DFT-LDA gives wurtzite AlN with Sc on 33.3% of the cation sites ((0001) film at -3% biaxial strain, one quasi-random Al32Sc16N48 cell, single domain) (remark: not checked against measurements) an elastic constant C11 of 332 GPa, an elastic constant C12 of 174 GPa, an elastic constant C13 of 147 GPa, an elastic constant C33 of 277 GPa and an elastic constant C44 of 76 GPa.
r2SCAN on HSE06 geometries gives Mo_{Hf} in monoclinic hafnium oxide (charge -3, spin 1/2, about C1 symmetry, nucleus: Mo with 5 O at 2.04 to 2.27 Å and 1 Hf at 2.74 Å, part of the defect and with the most spin) (remark: this charge is never the stable one) a net spin on the atom (in its Voronoi cell) of 0.977 electrons.
DD-PBE0 on HSE06 geometries gives the V_{N}–Mg_{Ga} pair in gallium nitride (charge +1, spin 1/2, about Cs symmetry, nucleus: Ga with 3 N at 1.89 Å, 3.55 Å from the atom with the most spin) (remark: this charge is never the stable one; the isotropic part lacks core polarization) an isotropic ⁶⁹Ga hyperfine coupling a of -3.12 MHz and an axial ⁶⁹Ga hyperfine coupling b (A∥ = a + 2b) of 22.9 MHz.
ωB97M-V//ωB97X-D3(BJ) gives gaseous GaH(OMe)⁻ (anion of: hydrido(methoxo)gallium) a ground-state spin multiplicity of 1.
rev-vdW-DF2 gives the band of the Si-O stretch of OH bonded to Si (the higher in wavenumber of 2 such; one mode per cell) on α-quartz SiO2(0001) with 9.7 geminal silanols per nm² (lateral cell size 1.4 nm²) (remark: not checked against measurements) an infrared intensity (per cell, field normal to the surface) of 180 km/mol.
r2SCAN meta-GGA gives a regular Si-Si bond near the interface of SiO2 on Si(001) under 1.5% biaxial tension (1.6 Å into the Si from interface 1, at a site bonded to 1 O + 3 Si, Fermi level at the VBM of Si) (remark: one site in one model; not checked against measurements) a formation energy from the neutral site as built (charge 0) of 0.00 eV.
r2SCAN meta-GGA predicts that a Ga atom (bonded to 4 O; 3.88 Å from the defect) at an O vacancy (charge +2; the missing O was bonded to 1 In, 1 Ga and 2 Zn; nearest metals Zn at 1.7 Å, In at 2.3 Å, Ga at 2.5 Å, Zn at 3.1 Å and Zn at 3.3 Å) in amorphous In-Ga-Zn-O (In:Ga:Zn = 1:1:2) (remark: not checked against measurements; a learned potential made the glass; includes a lasting rearrangement of the glass; without the cell's charged background, about 0.2 eV higher per unit of positive charge; with the core hole its sign may differ) has an initial-state Ga 1s binding-energy shift (relative to its element's mean in the defect-free film) of 0.52 eV and an initial-state Ga 1s binding-energy shift (relative to the same atom without the defect) of 0.21 eV.
r2SCAN+rVV10//rev-vdW-DF2 gives SiF₃CH₃/NiSi₂(111) (Si-terminated) (remark: the same calculation in rev-vdW-DF2 missed its lab check) an adsorption energy (negative if bound) of -0.30 eV and a formation energy (against CH4(g), SiH4(g), HF(g) and H2(g)) of -4.42 eV.
HSE06-D3//r2SCAN+rVV10 gives thiophene adsorbed on diamond(100)-(2×1), with one H on each dimer atom (non-dissociative adsorption, θ = 0.99 nm⁻²) (remark: not checked against measurements) an adsorption energy (negative if bound) of -0.41 eV.
CCSD(T)//ωB97X-D3(BJ) predicts that the removal of one chlorine atom from an isolated LaCl₂(SH) molecule to leave LaCl(SH) (remark: not checked against measurements) has a bond dissociation energy at 0 K of 5.30 eV.
harmonic transition-state theory on optB88-vdW//rev-vdW-DF2 predicts that the elementary step *CH₃CCHC → *CH₂CCHC + *H on the Ni/Si-terminated (010) facet of NiSi in the cell setting with b < a < c (remark: the same calculation in rev-vdW-DF2 missed its lab check on barriers) has a log10 of the forward rate constant in s⁻¹ (200 °C) of 2.8, a log10 of the forward rate constant in s⁻¹ (300 °C) of 4.5, a log10 of the forward rate constant in s⁻¹ (400 °C) of 5.8 and a log10 of the backward rate constant in s⁻¹ (300 °C, per site at unit coverages) of 6.2.
r2SCAN+rVV10 gives a Cl atom (bonded to Ti of the surface) of adsorbed atomic Cl on TiN(111) slab capped by a complete O plane in place of the next N plane, with one O–H bond per three capping O atoms (adsorbed at an areal density of 1.08/nm²) (remark: an idealized termination; a bond of the surface opens) a bond length Cl-Ti (to the surface) of 2.22 Å and a height above the adsorbate-free surface's top heavy atom of 2.8 Å.
B2GP-PLYP-D3(BJ)//ωB97X-D3(BJ) predicts that gaseous CHCl=CHCl (name: (Z)-1,2-dichloroethylene) (remark: the ion is twisted about the double bond) has an adiabatic ionization energy of 9.41 eV.
HSE06 hybrid DFT gives O vacancy near the amorphous HfO₂/amorphous In₃GaZn₂O₈ interface (within a-In₃GaZn₂O₈, 3.9 Å beyond interface 2, first shell of 4 In) (remark: one site in one model; a metastable level; this method missed its lab check; includes rebonding) a vertical level above valence band of amorphous In3GaZn2O8 (charge +1 to 0) of 2.38 eV, a relaxation energy after the vertical transition (charge +1 to 0) of 1.14 eV, a vertical level above valence band of amorphous In3GaZn2O8 (charge 0 to +1) of 0.18 eV, a relaxation energy after the vertical transition (charge 0 to +1) of 1.06 eV and a mass-weighted displacement ΔQ between the charge states (+1/0) of 10.1 amu^½ Å.
r2SCAN meta-GGA predicts that an In atom (neighbours O at 2.06, 2.08, 2.16, 2.16 and 2.23 Å; nearest metal In at 3.21 Å; 4.41 Å from the defect) at an O vacancy (charge +1; the missing O was bonded to 1 In and 2 Zn; nearest metals Zn at 2.0 Å, In at 2.2 Å, Zn at 2.9 Å, Ga at 3.1 Å and Ga at 3.3 Å) in amorphous InGaZnO4 of low density (5.24 g/cm³) (remark: not checked against measurements; a learned potential made the glass; it may ionize in a larger cell; this method's Ga and In couplings were 30 to 70% too small in two measured radicals; the isotropic part lacks core polarization; this form is never the stable one in HSE06) has an isotropic ¹¹⁵In hyperfine coupling of 250 MHz, a principal ¹¹⁵In hyperfine value (smallest in size) of 248 MHz, a principal ¹¹⁵In hyperfine value (middle in size) of 249 MHz and a principal ¹¹⁵In hyperfine value (largest in size) of 251 MHz.
r2SCAN+rVV10 predicts that the etch step (*Si)2(*SiH)SiH + HCl(g) → (*Si)2SiHCl + *SiH2 (HCl breaking the Si-Si dimer bond; doped with As; As in place of a subsurface Si, two bonds from the site) on H/Si(100)-(2×1) with H-Si-Si-H dimers (periodic slab with a lateral area of 1.18 nm²) (remark: a state is metallic, and so sensitive to the k-mesh; for very heavy doping, and the dopant's effect is uncertain by about 0.1 eV) has a length of the new Si-Cl bond in the product of 2.07 Å and a length of the new Si-H bond in the product of 1.48 Å.